DFT results

[DFT-PBEsol] 3C-aluminium nitride, +1.2% shear strain between [001] and [110]: E(ε) − E(0) = 0.843 meV per atom, tangential stress = 2.147 GPa
[DFT-r2SCAN] K2CaIBr3 (Cm), +3% uniaxial strain along [010], other dimensions held: E(ε) − E(0) = 3.460 meV per atom, uniaxial stress (+ tensile, − compressive) = 1.025 GPa